Simulation summary

* V_O in a-In-Ga-O (In:Ga = 1:2), mean over 4 sites with 2 In + 2 Ga around the O site: HSE06 hybrid DFT (remark: a learned potential made the glass; probably too shallow; leaves out levels buried in the valence band; some of its traps are shallow in r2SCAN, and may ionise in a larger cell) filled Kohn-Sham defect level relative to the conduction band minimum, charge 0 -1.60 eV
* an O vacancy in amorphous Ga-Zn oxide (Ga:Zn = 2:1), mean over 10 sites with 3 Ga around the O site: HSE06 hybrid DFT (remark: a learned potential made the glass; probably too shallow; leaves out levels buried in the valence band) filled Kohn-Sham defect level relative to the conduction band minimum, charge 0 -2.32 eV
* oxygen vacancy in amorphous In–Ga–Zn–O (In:Ga:Zn = 3:1:2), mean over 4 sites with 1 In + 1 Ga + 2 Zn around the O site: HSE06 hybrid DFT (remark: a learned potential made the glass; probably too shallow; leaves out levels buried in the valence band; some of its traps are shallow in r2SCAN, and may ionise in a larger cell) filled Kohn-Sham defect level relative to the conduction band minimum, charge 0 -1.32 eV
* an O vacancy in amorphous Ga-Zn oxide (Ga:Zn = 1:5), mean over sites: HSE06 hybrid DFT (remark: a learned potential made the glass; probably too shallow; leaves out levels buried in the valence band, so may be too shallow) filled Kohn-Sham defect level relative to the conduction band minimum, charge 0 -1.62 eV
* V_OH defect (one H inside an O vacancy) in a-In-Ga-Zn-O with In:Ga:Zn = 3:2:1, mean over sites: HSE06 (relaxed in HSE06) (remark: a learned potential made the glass; not checked against measurements; leaves out levels buried in the valence band, so may be too shallow; some of its traps are shallow in r2SCAN, and may ionise in a larger cell) filled Kohn-Sham defect level relative to the conduction band minimum, charge -1 -0.89 eV
* interstitial H in amorphous InGaZnO4 (cooled at 270 K/ps), mean over sites: r2SCAN meta-GGA (remark: a learned potential made the glass; not checked against measurements; leaves out levels buried in the valence band, so may be too shallow; some of its traps are shallow in r2SCAN, and may ionise in a larger cell) filled Kohn-Sham defect level relative to the conduction band minimum (charge -1, as a hydroxyl beside two trapped electrons) -0.39 eV
* H-occupied O vacancy in amorphous In-Ga oxide with In:Ga = 3:1, mean over 6 sites with 3 In + 1 Ga around the site: HSE06 hybrid DFT (remark: a learned potential made the glass; not checked against measurements; leaves out levels buried in the valence band; some of its traps are shallow in r2SCAN, and may ionise in a larger cell) filled Kohn-Sham defect level relative to the conduction band minimum, charge -1 -0.51 eV
* H_i in a-In-Zn-O (In:Zn = 2:1), mean over sites: HSE06 hybrid DFT (remark: a learned potential made the glass; not checked against measurements; leaves out levels buried in the valence band, so may be too shallow; some of its traps are shallow in r2SCAN, and may ionise in a larger cell) filled Kohn-Sham defect level relative to the conduction band minimum (charge -1, as a hydroxyl beside two trapped electrons) -0.48 eV